* 4H-SiC (P63mc), interstitial C next to interstitial O, 4H polytype, charge +2, Cs symmetry, atom: the defect's O, with 1 C and 2 Si as neighbours: DFT (r2SCAN) (remark: further local modes may be missing) single-atom (Einstein) wavenumber (stiffest axis, with all other atoms held) 961 cm-1, single-atom (Einstein) wavenumber (middle axis, with all other atoms held) 671 cm-1, single-atom (Einstein) wavenumber (softest axis, with all other atoms held) 307 cm-1
* Si, defect pair of platinum on a lattice site and an oxygen interstitial defect, charge +1, Cs symmetry, atom: the defect's O, with 2 Si as neighbours: DFT (r2SCAN) single-atom (Einstein) wavenumber (stiffest axis, with all other atoms held) 1012 cm-1, single-atom (Einstein) wavenumber (middle axis, with all other atoms held) 167 cm-1, single-atom (Einstein) wavenumber (softest axis, with all other atoms held) 137 cm-1